r2SCAN+rVV10 gives VInCsCl6 in #149 (remark: not the ground state) a calculated E_gap of 1.48 eV. LDA predicts that ordered Rb0.2K0.8F in #12 has a calculated E_gap of 5.66 eV. BEEF-vdW predicts that PtNi3 in R-3m has a calculated E_gap of 0.00 eV. HSE06 gives the (100) face of PdNa2Se2 in #36 (7.4 Å thick layer) a calculated E_gap of 1.03 eV.